α-cristobalite SiO₂(101) surface with 4.9 single silanol groups per nm², O atom (in H2IO3Si; bonded to 2 O) of the adsorbed product of the step O-SiH2I* + O3 → O-SiHI(OOOH)* (earlier: SiH2I2 binds at O-H and loses I as HI), adsorption density 0.61 nm⁻²
functional: r²SCAN ΔSCF on r²SCAN+rVV10 geometries
remark: not checked against measurements; the product may have lower forms
initial-state part of the O 1s shift (relative to O bonded to 2 O in gaseous O3): -4.15 eV